First-principles data

CoSb3 [Im-3], at 1 GPa by TASK => calculated direct gap Eg,dir 0.579 eV [measured: CoSb3 (skutterudite, Im-3) at ambient pressure: band gap = 0.23 eV]
Na2S5 [C2/m] by hybrid DFT (HSE06) => calculated direct gap Eg,dir 2.240 eV, directionally averaged hole effective mass (harmonic mean) 0.521 m0